crystal & symmetry & theory & result \\
\hline
TlHfH$_2$Cl$_8$ & C2/m & r²SCAN+rVV10 & electronic DOS at the Fermi energy 0.13 per eV per atom \\
C$_5$H$_3$Ag$_2$N$_3$O$_5$ & P2$_1$/c & r²SCAN+rVV10 & avg. Bader charge (Ag) 0.70 e; avg. Bader charge (C) 0.80 e; avg. Bader charge (O) -0.83 e; avg. Bader charge (N) -0.55 e; avg. Bader charge (H) 0.14 e \\
NbV$_5$Mo$_2$ & I4/mmm & r2SCAN & interband imaginary permittivity ε″ at 3 eV 22; interband imaginary permittivity ε″ at 5 eV 13 \\
TiVGaC & P$\bar{3}$m1 & r2SCAN & shortest V–C bond length 2.03 Å; shortest Ti–C bond length 2.08 Å; shortest V–Ga bond length 2.72 Å \\